Computed values

According to r2SCAN+rVV10, RhH2F6 (C2/c) has a Rh 4d orbital occupancy per atom of 6.7, a barycentre of the filled part of the Rh 4d band referenced to the valence band edge E_v of -3.19 eV, a H 1s orbital occupancy per atom of 0.2, a barycentre of the filled part of the H 1s band referenced to the valence band edge E_v of -6.31 eV, a F 2p orbital occupancy per atom of 5.5 and a barycentre of the filled part of the F 2p band referenced to the valence band edge E_v of -3.58 eV.
At the r2SCAN+rVV10 level, La2RhAgBi4 (P-4m2) shows a main component V_zz of the EFG tensor at La of -2.74 ×10²¹ V/m², a (V_xx − V_yy)/V_zz at the La site of 0.85, a La NQCC (absolute value) of 13.7 MHz, a highest NQR transition frequency for La of 2.70 MHz, a main component V_zz of the EFG tensor at Rh of 4.01 ×10²¹ V/m² and a (V_xx − V_yy)/V_zz at the Rh site of 0.00.